tetragonal (P42/nmc) Hf0.5Zr0.5O2 with La on 3.12% of the cation sites, Ga on 3.12% of the cation sites and compensating vacancies on 1.56% of the O sites, stress-free, one quasi-random Hf15Zr15LaGaO63 cell / LDA (remark: the same calculation in r2SCAN+rVV10 missed its lab check) / energy referenced to the polar Pca21 structure: -1.3 meV per formula unit
Ti2CN in I41/amd, No. 141, Ru_N, ordered phase of the alloy / PBEsol on r²SCAN geometries (remark: not checked against measurements) / solution energy of Ru relative to bulk Ru and N2: 8.40 eV
amorphous InGaZnO4 of low density (4.75 g/cm³), In atom (with a share of the trapped electrons; neighbours O at 2.15, 2.19 and 2.33 Å; nearest metal In at 2.87 Å; 2.96 Å from the defect) at an O vacancy holding one H (charge -1; as H on metal; the missing O was bonded to 2 In, 1 Ga and 1 Zn; nearest metals Ga at 1.7 Å, Zn at 2.6 Å, In at 2.6 Å, In at 3.0 Å and Zn at 3.4 Å) / r2SCAN (remark: such values missed their lab check, which had only other elements; a learned potential made the glass; it may ionize in a larger cell; metals trap two of the electrons, and in HSE06 such forms are almost never as stable as charge +1; includes a lasting rearrangement of the glass; the sign means little, as η is near 1) / C_Q(¹¹⁵In): 271 MHz / asymmetry η_Q of the quadrupole coupling tensor: 0.90
bare Cu(111) versus methylated amorphous SiO2 (a model of SiOCH), with 2.8 Si-CH3 and 1.4 OH per nm², initial uptake of RuO4 after the inhibitor diethyl sulfide (100 Pa; a full layer wherever it stays), precursor at 10 Pa / transition-state theory on r²SCAN+rVV10 (no better than guessing on published processes) (remark: this method missed its lab check on sticking probabilities; first steps on ideal surfaces, not a film's selectivity; one patch of a glass that a learned potential made; the slab may have a lower form; this approach missed its lab check on selectivity; uptake on Cu(111) is rough; uptake on SiOCH may be too low) / log10 of the uptake rate ratio of Cu(111) to SiOCH at 150 °C: 13.2 / log10 of the uptake rate ratio of Cu(111) to SiOCH at 250 °C: 11.5 / log10 of the uptake rate ratio of Cu(111) to SiOCH at 350 °C: 10.2
breaking of the Ge-H bond by aqueous OH⁻ in germanium modeled as the cluster GeH(GeH3)2-H, associative pathway, 2 additional explicit waters, etchant concentration 1 mol/L / ωB97M-V/SMD//B3LYP-D4 (remark: this method missed its lab check; no saddle was found, so a constrained structure stands in for it) / relative electronic energy of TS2 (Ge-H scission, separated reactants as zero): 69.9 kJ mol⁻¹
single gas-phase pair of neutral Ge and Os atoms, lowest-lying electronic state obtained / scalar-relativistic r²SCAN / E(next) − E(lowest) for the electron configurations found at R = 1.4 Å: 0.09 eV / E(next) − E(lowest) for the electron configurations found at R = 1.5 Å: 0.92 eV / E(next) − E(lowest) for the electron configurations found at R = 1.6 Å: 0.30 eV / E(next) − E(lowest) for the electron configurations found at R = 1.8 Å: 0.07 eV / E(next) − E(lowest) for the electron configurations found at R = 2 Å: 0.14 eV
unsupported 6-cation-layer (100) slab cleaved from ferroelectric o-HfO2 (Pca21), yttrium substituted for hafnium in the second cation layer, 2 Y and 1 oxygen vacancy per 51 Å² (1×2) cell, bare surfaces, polar axis along c / r²SCAN on r²SCAN+rVV10 geometries (remark: not checked against measurements) / dopant solution energy (bixbyite Y2O3 consumed, monoclinic HfO2 formed): 0.566 eV per Y / doping-induced change in the vacuum level difference (dopant-side surface minus opposite surface): -0.53 eV
HfCp(NMe2)3 adsorbed on Si(100)-(2×1), with one F on each dimer atom, non-dissociative adsorption, θ = 0.85 nm⁻² / HSE06-D3//r²SCAN+rVV10 (remark: not checked against measurements; partly dissociated, with a bond stretched by over 18%; at best metastable, as a reacted form is lower in r2SCAN+rVV10) / adsorption energy E_ads (negative = exothermic): -1.19 eV
amorphous phase of In-Ga-Zn-O with 1:3:2 cation stoichiometry, O atom (bonded to 1 In, 2 Ga and 1 Zn; 3.46 Å from the defect) at interstitial H (charge +1; as a hydroxyl; nearest metals Zn at 2.4 Å, Ga at 2.4 Å, In at 2.7 Å, Zn at 3.1 Å and In at 3.1 Å) / HSE06 on r²SCAN geometries (remark: such values missed their lab check; a learned potential made the glass) / ¹⁷O quadrupolar coupling constant C_Q: 1.77 MHz
wurtzite-type Al0.67Sc0.33N containing Hf at 12.5% of cation sites and charge-balancing cation vacancies at 4.17% of cation sites, cell and ions relaxed to zero stress, one Al24Sc16Hf6N48 SQS cell, single ferroelectric domain / PBEsol (remark: the same calculation in r2SCAN+rVV10 missed its lab check; functionals disagree widely) / piezoelectric coefficient d33: 83.3 pm/V / substrate-clamped piezoelectric response d33,f along c: 29.15 pm/V
thermal ALD of Ru on Ru(0001) from RuH2(PF3)4, then O3, then H2, doses: 10 Pa for 2 s then 100 Pa for 10 s then 100 Pa for 10 s, with 5 s purges / a mean-field microkinetic model on RPBE//rev-vdW-DF2 (worse than guessing on published processes) (remark: this model missed its lab check; no growth of Ru, with solid RuO2 favoured; that may be false, as this functional puts deposition too far uphill) / net Ru GPC at 100 °C: 0.00 atoms/nm²
beta-Si3N4, Sn_Si, charge -2, atom: N with 2 Si at 1.68 Å and 1 Sn at 2.12 Å, 2.0 Å from the defect / r²SCAN ΔSCF (remark: such values missed their lab check) / N 1s XPS chemical shift vs. the equivalent site in the defect-free crystal: -2.32 eV / N 1s XPS chemical shift vs. the mean of all nitrogen sites in the defect-free crystal: -2.22 eV / initial-state N 1s binding-energy shift with respect to the corresponding site in the pristine crystal: -1.98 eV / final-state term of the N 1s CLS (referenced to the equivalent site in the defect-free bulk): -0.34 eV
hydroxylated α-cristobalite SiO2(101) (single silanols, 4.9 OH/nm²), band of the twist of NH2 bonded to Hf and N (mixed with the rock of NH2 bonded to Hf and N; bend of NH bonded to Hf and N; one mode per cell) at the reacting site after the step O-HfCl3* + N2H4 → O-HfCl2(NHNH2)* + HCl (earlier: HfCl4 binds at O-H and loses Cl as HCl), in-plane cell area of 1.6 nm² / PBEsol (remark: not checked against measurements; the product may have lower forms; rough, from few k-points) / in-plane infrared intensity I_x + I_y per cell: 16 km/mol
polar orthorhombic (Pca21) HfO2 with Be on 3.12% of the cation sites and compensating vacancies on 1.56% of the O sites, stress-free, one quasi-random Hf31BeO63 cell, single domain, axis 1 the long one and 3 along the polarization as counted from fluorite / HSE06 (remark: not checked against measurements) / elastic stiffness C11: 345 GPa / elastic stiffness C22: 392 GPa / elastic stiffness C33: 383 GPa / elastic stiffness C23: 121 GPa / elastic stiffness C13: 97 GPa / elastic stiffness C12: 133 GPa
m-HfO2, Si_Hf–Si_Hf complex, charge state -2, C1 symmetry / HSE06 at r²SCAN's lattice / ⟨d(Si–O)⟩ (4 neighbors, defect Si with the smaller minimum Si–O distance): 1.670 Å / average Si–O bond length (3 bonds) for the defect Si atom farther from its nearest O: 1.778 Å
SiC (polytype 4H, P63mc) with 7.6×10²⁰ cm⁻³ of Sn impurities at 1.56% occupancy of the C sublattice, neutral dopant in a periodic supercell, hexagonal site with 4 Si neighbors, undoped r2SCAN lattice parameters, 3m site symmetry, without SOC / LAK on r²SCAN geometries (remark: the same calculation in HSE06 missed its lab check; another form is close in energy, and other methods may prefer it; other states lie between the host-like edges) / computed ΔE_g on doping (host-like band edges): 0.086 eV
2H-WS2, Sn_W / r²SCAN+rVV10 with HSE06 band edges / q_min (lowest stable charge state): -2 e
rutile TiO2 with 2 Ga for Ti and 2 Ta for Ti in 8 formula units, lowest arrangement found, stress-free, space group Cm, the ideal rutile cell's axes a ≤ b / PBEsol (remark: not checked against measurements; functionals disagree on whether it's polar; the cell is polar, so this may be a frozen ferroelectric's response; undoped rutile TiO2 comes out much too soft; includes local shifts around the defects) / P_ion (formal charges): 5.4 μC cm⁻²
adlayer of acac on Mo(321), 1.11 nm² cell, acac: acetylacetonate / rev-vdW-DF2 / work function Φ at 0.9 nm⁻²: 4.20 eV / mean atoms-in-molecules (Bader) net charge per adsorbate at 0.9 per square nanometre: -1.70 e / work function Φ at 1.8 nm⁻²: 3.98 eV / mean atoms-in-molecules (Bader) net charge per adsorbate at 1.8 per square nanometre: -1.31 e / work function Φ at 2.7 nm⁻²: 3.28 eV / mean atoms-in-molecules (Bader) net charge per adsorbate at 2.7 per square nanometre: -1.31 e
rutile GeO2, V_O, charge +2, atom: O with 3 Ge at 1.82 to 2.14 Å, 2.2 Å from the defect / HSE06 ΔSCF on r²SCAN geometries (remark: such values missed their lab check) / O 1s core-electron binding energy shift (ΔCEBE) relative to the pristine lattice: 1.21 eV
neutral Y–O bond hydrolysis in YCl2(H2O)–OY(OH)2(H2O) (Y2O3 cluster model) in water, hydrolysis in pure H₂O, 3 explicit waters in addition to the reactants / ωB97M-V/C-PCM//B3LYP-D4 (remark: this method missed its lab check; includes the metal's uptake of water; the metal may hold too few waters; forms with a further bridge, which can be much lower, were left out) / reactant-complex free energy at 25 °C, referenced to the free reactants: -137.8 kJ mol⁻¹ / ΔG(separated reactants → TS) at 25 °C for Y–O rupture: -101.1 kJ mol⁻¹ / G_rel of the product complex (25 °C, reference: infinitely separated reactants): -113.7 kJ mol⁻¹
MgO in Fm-3m, No. 225, Ag_Mg, charge-state-specific ground-state geometry / r2SCAN (remark: the supercell may bias an open shell's anisotropy; not checked against measurements) / minimum dE_f/dε over defect orientations for biaxial tensile strain in the (001) plane, charge state 0: -152 meV/% / max. slope of formation energy vs. (001) biaxial tensile strain across orientational variants of the defect, charge 0: -41 meV/% / dE_f/dε for uniaxial stress ∥ [110] (ε > 0 in tension, q = 0, min. over orientations): -72 meV/% / maximum ∂E_form/∂ε over orientations, uniaxial tension along [110] with lateral relaxation, charge state 0: -20 meV/%
amorphous Ga2O3, one H2 molecule, at one cell's lowest site, centred 2.66 Å from the nearest atom of the undisturbed glass, closest contact H to O 2.35 Å / r²SCAN on r²SCAN+rVV10 geometries (remark: not checked against measurements; a learned potential made the glass; for the intact gas, which may also react with the glass) / binding energy of the dissolved species in the host (free gas as zero, negative if bound): 0.00 eV
Ti-substituted Hf0.5Zr0.5O2 (monoclinic, P21/c) with a Ti cation fraction of 6.25%, -1% biaxial strain relative to the polar phase's (001) plane, lowest-energy orientation for this phase, one Hf15Zr15Ti2O64 SQS cell / r²SCAN+rVV10 (remark: not checked against measurements) / energy referenced to the polar Pca21 film: -35.6 meV per formula unit